| formula | system | method | ΔE_mix vs. isostructural 2D MoSeTe and 2D MoSeS [meV atom⁻¹] |
|---|---|---|---|
| Mo4Se4TeS3 | 2D form | GGA-PBE | 15.15 |